| Crystal | Case | Functional | Remark | net growth per cycle (GPC) of Rh at 300 °C [atoms/nm²] |
|---|---|---|---|---|
| thermal ALD of Rh on Rh(111) from Rh(hfac)(CO)2, then chd | doses: 10 Pa for 2 s then 100 Pa for 10 s, with 5 s purges, chd: 1,3-cyclohexadiene, hfac: hexafluoroacetylacetonate | a mean-field microkinetic model on r2SCAN+rVV10//rev-vdW-DF2 (worse than guessing on published processes) | this model missed its lab check; the model has no sink for the precursor's carbon, so any that stays limits growth; the slab's lower magnetic state isn't used; no growth of Rh, with solid C favoured; that may be false, as this functional puts deposition too far uphill | 0.00 |